Computed values

## Ga2Te2Se [Cc]
r2SCAN+rVV10 results
B/G: 1.55
longitudinal acoustic velocity: 3.40 km/s
transverse speed of sound: 2.00 km/s
mean acoustic wave velocity: 2.22 km/s
θ_Debye: 216 K
minimum lattice thermal conductivity κ_min: 0.44 W m-1 K-1

## NiCu2Zn [I-4m2]
r2SCAN meta-GGA results
remark: metallic, and in good metals electrons carry most of the heat
B/G: 2.60
longitudinal acoustic velocity: 5.27 km/s
transverse speed of sound: 2.66 km/s
mean acoustic wave velocity: 2.98 km/s
θ_Debye: 393 K
minimum lattice thermal conductivity κ_min: 1.2 W m-1 K-1

## dibarium ferrite [C2/c]
r2SCAN+U results
B/G: 2.35
longitudinal acoustic velocity: 4.82 km/s
transverse speed of sound: 2.51 km/s
mean acoustic wave velocity: 2.81 km/s
θ_Debye: 330 K
minimum lattice thermal conductivity κ_min: 0.85 W m-1 K-1

## K2LaP2S7 [P21/c]
r2SCAN+rVV10 results
B/G: 2.18
longitudinal acoustic velocity: 3.72 km/s
transverse speed of sound: 1.98 km/s
mean acoustic wave velocity: 2.21 km/s
θ_Debye: 224 K
minimum lattice thermal conductivity κ_min: 0.49 W m-1 K-1

## CsFeBP2O8(OH) [P21/c]
r2SCAN+U results
B/G: 1.52
longitudinal acoustic velocity: 4.94 km/s
transverse speed of sound: 2.92 km/s
mean acoustic wave velocity: 3.24 km/s
θ_Debye: 410 K
minimum lattice thermal conductivity κ_min: 1.1 W m-1 K-1

## Mg2Rh3Ge [P-3m1]
r2SCAN meta-GGA results
remark: metallic, and in good metals electrons carry most of the heat
B/G: 1.88
longitudinal acoustic velocity: 5.77 km/s
transverse speed of sound: 3.22 km/s
mean acoustic wave velocity: 3.58 km/s
θ_Debye: 442 K
minimum lattice thermal conductivity κ_min: 1.2 W m-1 K-1

## Sr3BiSe4 [I4/mmm]
r2SCAN+rVV10 results
remark: metallic, and in good metals electrons carry most of the heat
B/G: 2.09
longitudinal acoustic velocity: 3.89 km/s
transverse speed of sound: 2.10 km/s
mean acoustic wave velocity: 2.35 km/s
θ_Debye: 225 K
minimum lattice thermal conductivity κ_min: 0.47 W m-1 K-1

## NbVMo3 [Cmcm]
r2SCAN meta-GGA results
remark: metallic, and in good metals electrons carry most of the heat
B/G: 2.69
longitudinal acoustic velocity: 6.21 km/s
transverse speed of sound: 3.09 km/s
mean acoustic wave velocity: 3.47 km/s
θ_Debye: 414 K
minimum lattice thermal conductivity κ_min: 1.1 W m-1 K-1

## Ag7Nb(SO4)6 [R-3]
r2SCAN meta-GGA results
B/G: 3.43
longitudinal acoustic velocity: 3.79 km/s
transverse speed of sound: 1.74 km/s
mean acoustic wave velocity: 1.96 km/s
θ_Debye: 244 K
minimum lattice thermal conductivity κ_min: 0.71 W m-1 K-1

## BiSc2MoO8 [Cmmm]
r2SCAN meta-GGA results
remark: metallic, and in good metals electrons carry most of the heat
B/G: 2.11
longitudinal acoustic velocity: 6.93 km/s
transverse speed of sound: 3.73 km/s
mean acoustic wave velocity: 4.17 km/s
θ_Debye: 536 K
minimum lattice thermal conductivity κ_min: 1.5 W m-1 K-1

## La2PdCu4Ga3 [P-4m2]
r2SCAN meta-GGA results
remark: metallic, and in good metals electrons carry most of the heat
B/G: 4.98
longitudinal acoustic velocity: 3.98 km/s
transverse speed of sound: 1.59 km/s
mean acoustic wave velocity: 1.80 km/s
θ_Debye: 203 K
minimum lattice thermal conductivity κ_min: 0.57 W m-1 K-1

## PdAu5 [Cmmm]
r2SCAN meta-GGA results
remark: metallic, and in good metals electrons carry most of the heat
B/G: 6.30
longitudinal acoustic velocity: 3.29 km/s
transverse speed of sound: 1.19 km/s
mean acoustic wave velocity: 1.35 km/s
θ_Debye: 157 K
minimum lattice thermal conductivity κ_min: 0.48 W m-1 K-1